r2SCAN on HSE06 geometries run on monoclinic ZrO2 (space group P21/c), Nb on Zr's site next to a vacancy of O, charge 0, spin 1/2, on the O site with 4 Zr at a mean 2.21 Å, about C1 symmetry, nucleus: Zr with 7 O at 2.05 to 2.27 Å, 3.57 Å from the atom with the most spin (remark: not checked against measurements) finished: ⁹¹Zr quadrupole coupling constant C_Q = -22.3 MHz